formula; case; theory; distance from the Cl atom to its nearest neighbour, Dy (charge +1) [Å]; displacement of the Cl atom from the lattice site (charge +1) [Å]; distance from the Cl atom to its nearest neighbour, Dy (charge 0) [Å]; displacement of the Cl atom from the lattice site (charge 0) [Å]; distance from the Cl atom to its nearest neighbour, Dy (charge -1) [Å]; displacement of the Cl atom from the lattice site (charge -1) [Å]
C-type Dy₂O₃; Cl substitutional on O; hybrid DFT (HSE06); 2.52; 0.35; 2.53; 0.37; 2.52; 0.36